First-principles data

With PET-OMAD-S (machine-learned potential), we obtain for zinc-blende ZnO a bulk elastic modulus of 143 GPa. In the lab, ZnO (4-coordinated) shows a bulk modulus of 142.6 GPa.

With GW (G₀W₀@PBEsol), we obtain for 2H-SiC (P6<sub>3</sub>mc, hexagonal) a calculated E<sub>g</sub>^dir of 4.987 eV. When SiC (3C, F-43m) is measured, the smallest direct gap is 6.0 eV (298 K).